Calculated properties

At the r²SCAN+rVV10 level, chalcopyrite In0.5Ga0.5P (face: (0 0 1)) shows a mean surface energy of the equilibrium shape of 0.94 J/m², a share of the equilibrium shape on its main form of face of 63 %, a flatness of the equilibrium shape of 1.01, an elongation of the equilibrium shape of 1, a sphericity of the equilibrium shape of 0.92 and a formation energy of a 5 nm particle of -0.245 eV per atom.
According to r2SCAN meta-GGA, CoIr3Ga4 in Im-3m, #229 has a mean surface energy of the equilibrium shape of 1.29 J/m², a flatness of the equilibrium shape of 1, an elongation of the equilibrium shape of 1, a sphericity of the equilibrium shape of 0.91 and a formation energy of a 5 nm particle of -0.225 eV per atom.
At the r2SCAN meta-GGA level, KReO4 in I41/a shows a mean surface energy of the equilibrium shape of 0.22 J/m², a share of the equilibrium shape on its main form of face of 47 %, a flatness of the equilibrium shape of 1.04, an elongation of the equilibrium shape of 1, a sphericity of the equilibrium shape of 0.93 and a formation energy of a 5 nm particle of -2.024 eV per atom.
According to r²SCAN+rVV10, Cs2K2MgIn2As4 in Pccm has a mean surface energy of the equilibrium shape of 0.22 J/m², a share of the equilibrium shape on its main form of face of 48 %, a flatness of the equilibrium shape of 1.17, an elongation of the equilibrium shape of 3.01 and a formation energy of a 5 nm particle of -0.583 eV per atom.
At the r²SCAN+rVV10 level, Ba3Hf2O7 in I4/mmm, #139 shows a mean surface energy of the equilibrium shape of 1.06 J/m², a share of the equilibrium shape on its main form of face of 46 %, a flatness of the equilibrium shape of 1.66, an elongation of the equilibrium shape of 1, a sphericity of the equilibrium shape of 0.84 and a formation energy of a 5 nm particle of -3.444 eV per atom.
At the DFT-LDA level, HgTe in F-43m (face: (1 0 0)) shows a mean surface energy of the equilibrium shape of 0.27 J/m², a share of the equilibrium shape on its main form of face of 74 %, a flatness of the equilibrium shape of 1, an elongation of the equilibrium shape of 1, a sphericity of the equilibrium shape of 0.94 and a formation energy of a 5 nm particle of -0.058 eV per atom.
According to r²SCAN+rVV10, Li3Ag2Al3Se6Br2 in I-43m, #217 (remark: with most of the surface rearranged) has a mean surface energy of the equilibrium shape of 0.54 J/m², a flatness of the equilibrium shape of 1, an elongation of the equilibrium shape of 1, a sphericity of the equilibrium shape of 0.92 and a formation energy of a 5 nm particle of -0.964 eV per atom.
According to r²SCAN+rVV10, CsLi2TlSiO4 in Ima2 has a mean surface energy of the equilibrium shape of 0.36 J/m², a share of the equilibrium shape on its main form of face of 34 %, a flatness of the equilibrium shape of 1 and a formation energy of a 5 nm particle of -2.153 eV per atom.